Calculated properties

## orthorhombic AgIn3As2Se2 (Fmm2), neutral silver vacancy
r2SCAN+rVV10 results
vacancy-induced Δμ_tot: 0.00 μB

## Ruddlesden-Popper Sr2IrO4, neutral oxygen vacancy
r2SCAN+rVV10 results
vacancy-induced Δμ_tot: 0.25 μB

## tetragonal PbSnTe2 (P4/mmm), neutral tellurium vacancy
r2SCAN+rVV10 results
vacancy-induced Δμ_tot: 0.00 μB

## In23Se28 (Cm), neutral In vacancy
r2SCAN+rVV10 results
vacancy-induced Δμ_tot: 0.00 μB

## Sr10O(PO4)6 (P3), neutral O vacancy
r²SCAN results
vacancy-induced Δμ_tot: 0.00 μB

## rhombohedral Sr2AsBr (R-3m), neutral bromine vacancy
r2SCANh results
vacancy-induced Δμ_tot: 1 μB

## Al2GeTe (I-42d), neutral Al vacancy
r²SCAN results
vacancy-induced Δμ_tot: 1 μB

## orthorhombic TaVB3 (Cmcm), neutral vanadium vacancy
r²SCAN results
vacancy-induced Δμ_tot: 0.00 μB

## post-perovskite CaRhO3, neutral oxygen vacancy
r²SCAN results
vacancy-induced Δμ_tot: 0.00 μB

## Sc2AlTe (Cmcm), neutral Al vacancy
r²SCAN results
vacancy-induced Δμ_tot: 1.8 μB

## tetragonal RhAsO4 (I41md), neutral oxygen vacancy
r²SCAN results
vacancy-induced Δμ_tot: 0.00 μB

## cubic Ca3Pt4Cd8 (Fm-3m), neutral calcium vacancy
r²SCAN results
vacancy-induced Δμ_tot: 0.00 μB

## monoclinic MnIr2 (Cm), neutral iridium vacancy
r²SCAN results
vacancy-induced Δμ_tot: 0.24 μB

## monoclinic AgNbO3 (C2/m), neutral oxygen vacancy
r²SCAN results
vacancy-induced Δμ_tot: 0.00 μB

## orthorhombic Sr(N3)2 (Fddd), neutral nitrogen vacancy
r2SCANh results
vacancy-induced Δμ_tot: 1 μB

## LN-type ZnSnO3, neutral zinc vacancy
r²SCAN results
vacancy-induced Δμ_tot: 1.99 μB

## triclinic MnTaO4 (P-1), neutral oxygen vacancy
r²SCAN results
vacancy-induced Δμ_tot: 2 μB

## monoclinic CuInOS (C2/m), neutral copper vacancy
r²SCAN results
vacancy-induced Δμ_tot: 0.00 μB

## half-Heusler HoPtSb, neutral holmium vacancy
r²SCAN results
remark: 4f moments left out
vacancy-induced Δμ_tot: 0.00 μB

## α-PbO, neutral oxygen vacancy
r2SCAN+rVV10 results
vacancy-induced Δμ_tot: 0.00 μB

## orthorhombic CdGaON (Pca21), neutral nitrogen vacancy
r²SCAN results
vacancy-induced Δμ_tot: 0.00 μB

## rhombohedral HgCdTeSe (R3m), neutral selenium vacancy
r2SCAN+rVV10 results
vacancy-induced Δμ_tot: 0.00 μB

## orthorhombic CeFeCo (Imma), neutral cobalt vacancy
r²SCAN results
vacancy-induced Δμ_tot: -0.24 μB